Formula  Case  Functional  Remark  Core-level Co 2p3/2 binding energy (from the Fermi level, calibrated to one measured line) [eV]
uncovered (0001) face of cobalt  surface Co atom (bonded to 9 Co, and to O of the adsorbate; 0.1 Å above the adsorbate-free surface's top heavy atom; one of 6 alike) beside reacted O2 (split into 2 × O (on Co)), θ = 1.19 nm⁻²  RPBE ΔSCF on r2SCAN+rVV10 geometries  its calibration, in a metal, may not carry over; other products may be lower; about the mean of a spin-split line  778.33